Crystal	Symmetry	System	Functional	Result	lab value
TaPtSe4	P2/m	-	r²SCAN+D3(BJ)	density 8.444 g/cm³; mean distance to the nearest neighbour 2.546 Å; lattice constant a 5.958 Å; lattice constant b 3.640 Å; lattice constant c 6.274 Å; β of the conventional cell 90.23 °	-
Cu2Mg2CO	R3m	-	PBEsol	density 4.784 g/cm³; mean distance to the nearest neighbour 2.149 Å; lattice constant a 3.682 Å; lattice constant c 18.07 Å; mean distance from the Cu site to its first shell of neighbours 2.415 Å	-
Ca3Hf3Cd2C2	P-4m2	-	r2SCAN	density 7.087 g/cm³; mean distance to the nearest neighbour 2.511 Å; lattice constant a 4.673 Å; lattice constant c 9.705 Å; mean distance from the Cd site to its 12 nearest neighbours 3.348 Å	-
GaBAs2	P-4m2	-	PBEsol	density 5.363 g/cm³; mean distance to the nearest neighbour 2.210 Å; lattice constant a 3.649 Å; lattice constant c 5.358 Å; mean distance from the B site to its 4 nearest neighbours 2.151 Å	-
ScInGa2S6	P-3m1	-	r2SCAN	density 3.902 g/cm³; mean distance to the nearest neighbour 2.453 Å; lattice constant a 3.954 Å; lattice constant c 15.45 Å; mean distance from the S site to its first shell of neighbours 2.525 Å	-
sodium molybdate (Na2MoO4)	Cmcm	-	PBE	density 3.110 g/cm³; mean distance to the nearest neighbour 1.940 Å; lattice constant a 6.309 Å; lattice constant b 9.623 Å; lattice constant c 7.245 Å; mean distance from the Mo site to its 4 nearest neighbours 1.780 Å	Na2MoO4 (cubic, H1_1 type, Fd-3m): density 3.6 g/cm³
Sc2InGaO6	P1	P1 order with 50% unlike pairs	PBE	density 4.945 g/cm³; mean distance to the nearest neighbour 1.995 Å; lattice constant a 5.987 Å; lattice constant b 6.414 Å; lattice constant c 7.315 Å	-
TiPt2Pd	P4mm	-	PBE	density 14.54 g/cm³; mean distance to the nearest neighbour 2.742 Å; lattice constant a 2.812 Å; lattice constant c 7.862 Å; mean distance from the Pt site to its 12 nearest neighbours 2.826 Å	-